Simulation summary

| Formula | Symmetry | Case | Method | Remark | ⟨d(B–Si)⟩ (defect B, 3 neighbors, 64-site cell, 1 k-point) [Å] |
|---|---|---|---|---|---|
| zincblende Si₀.₅Ge₀.₅ | F4̄3m | vacancy-boron pair (V(Si)–B(Ge)), an ordered alloy, charge -1, C3v symmetry | RPBE at r2SCAN's lattice | the ground state's spin is unsure; another spin is lower in r2SCAN | 2.026 |